* KNaAg2C4N4 [P2/m, No. 10]: DFT (PBEsol) (remark: without LO-TO splitting) highest phonon wavenumber at q = 0 (without LO–TO splitting) 2176 cm-1
* Re4S4Te3Se [R3m], +0.5% biaxial strain in the (0001) plane: PET-OMat-S (machine-learned potential) strain-induced change in total energy 0.589 meV atom⁻¹, average in-plane stress (σxx + σyy)/2 (tensile > 0) 0.869 GPa
* CaCuSb [P63/mmc, No. 194]: PBEsol+D3 ΔEf -0.7 eV/atom
* In3Al2As5 [R3m], +4.5% uniaxial strain along [0001]: DFT (r2SCAN) average Poisson strain -0.878 %
* Sn3S5Se [Cm, No. 8]: HSE06+D3(BJ) (remark: doubtful) harmonic mean of the directional hole effective masses 0.571 m_0
* CsAlC2O6 [R-3, No. 148]: DFT-LDA volume 12 Å^3/atom
* BaSr2Ga4O9 [R32, No. 155], same cell size and shape as BaSr2In4O9: revM06 computed direct band gap 4.240 eV
* LiO [P42/mmc, No. 131], same cell size and shape as AgO: DFT (PBEsol) product of resistivity and electron mean free path in the ab plane 12.66 10⁻¹⁶ Ω m², c-axis resistivity scaling figure of merit (ρ0λ) 5.779 10⁻¹⁶ Ω m²
* Ni2Co3Pd [P-6m2], -1.5% biaxial strain in the (11-20) plane: DFT (r2SCAN) lattice parameter a 2.529 angstrom, lattice parameter c 12.10 angstrom, mass density 9.773 g/cm^3, mean nearest-neighbor separation 2.446 angstrom, minimum distance from Co to its nearest neighbors 2.429 angstrom, longest Co bond length in the first coordination shell 2.623 angstrom
* zinc-blende MgSe [F-43m, No. 216], +2.4% (111) biaxial strain: r2SCAN+D3(BJ) lowest zone-center optical phonon frequency (negative if imaginary) 265.6 cm-1, ε∞ (isotropic average) 4.250, orientationally averaged refractive index in the long-wavelength limit 2.062, ne − no -0.010 [observed: unstrained MgSe (phase not stated): refractive index 2.44 (at 589 nm); unstrained MgSe (rock salt, Fm-3m): electronic permittivity 5.9]
* MgPbP2O8 [C2/m, No. 12]: HSE06+BSE Eb (lowest direct exciton) 0.749 eV
* In4N2PBi [P3m1, No. 156]: SCAN (remark: doubtful: it includes the strain energy of another functional's geometry) ΔEf 0.1 eV/atom
* Ti3Mo3Ge2Si [P-62m, No. 189], [0001] axis strained uniaxially by -1%: PET-MAD-S 1.6 (machine-learned potential) volume 15 Å^3/atom
* W2ZrMoS8 [P3m1]: GFN1-xTB (tight binding) (remark: doubtful: it relaxed to a cell whose proportions differ from the given one's by over 8%) computed direct band gap 0.480 eV
* SrC2-II: DFT (r2SCAN) computed direct band gap 2.847 eV
* RbBa2TaO5 [Immm, No. 71]: DFT (r2SCAN) lowest zone-center optical phonon frequency (negative if imaginary) 58.29 cm-1, Tr(κL)/3 at 300 K 3.697 W/m·K, average lattice thermal conductivity of the isotopically pure crystal at 300 K 3.709 W/m·K
* ordered PbS0.75Te0.25 [C2/m, No. 12]: GW (G₀W₀@r2SCAN) computed energy gap 1.0 eV
* AgCu2I4 [I-4, No. 82]: MS2 (remark: doubtful: it includes the strain energy of another functional's geometry) ΔEf -0.2 eV/atom
* Pb3Ge5 [Amm2, No. 38]: HSEsol+SOC volume 28 Å^3/atom
* Ti3Ag [Pm-3n], -3% biaxial strain in the (001) plane: r2SCAN+SOC density of electronic states g(E) within roughly 0.2 eV on either side of the Fermi level 1.103 states/eV per atom, strain-induced change in total energy 25.52 meV atom⁻¹, average in-plane stress (σxx + σyy)/2 (tensile > 0) -8.601 GPa
* TaSe2 [P-6m2]: DFT (r2SCAN) density of electronic states g(E) within roughly 0.4 eV on either side of the Fermi level 0.634 states/eV per atom
* TeO3 [R-3c, No. 167], +1.6% [0001] uniaxial strain, lateral dimensions fixed: GW (G₀W₀@HSE06) computed direct band gap 3.675 eV
* Zn3BN3 [P4/mmm, No. 123]: hybrid DFT (HSE06) elastic modulus C11 295.8 GPa, elastic modulus C12 63.38 GPa, elastic modulus C13 80.48 GPa, elastic modulus C33 314.2 GPa, elastic modulus C44 24.19 GPa
* LiZn2ScO4 [I-42m, No. 121]: hybrid DFT (HSE06) (remark: without LO-TO splitting) highest phonon wavenumber at q = 0 (without LO–TO splitting) 629 cm-1
* half-Heusler HfPdSn, at 1.5 GPa: r2SCANh computed energy gap 0.8 eV
* La2LuAlS6 [R3, No. 146]: MACE-MPA-0 (machine-learned potential) (remark: without LO-TO splitting) highest phonon wavenumber at q = 0 (without LO–TO splitting) 344 cm-1
* Zr2SSe2Te [P3m1, No. 156], same cell size and shape as Sn2SSe2Te: r2SCAN+D3(BJ) lowest zone-center optical phonon frequency (negative if imaginary) 21.62 cm-1
* Ag2ZnTiTe4 [I-4]: SevenNet-l3i5 (machine-learned potential) K0 39 GPa
* MgCd2Zn3S6 [Pmm2, No. 25]: DFT (PBEsol) computed energy gap 1.7 eV
* RaSrMgMoO6 [F-43m]: r2SCAN+D3(BJ) ΔEf -2.9 eV/atom
* Ir2CoAl4 [R-3m, No. 166]: DFT (PBEsol) ΔEf -0.7 eV/atom
* Hf4AlPC2 [P-6m2, No. 187]: PET-MAD-S 1.6 (machine-learned potential) (remark: without LO-TO splitting) highest phonon wavenumber at q = 0 (without LO–TO splitting) 561 cm-1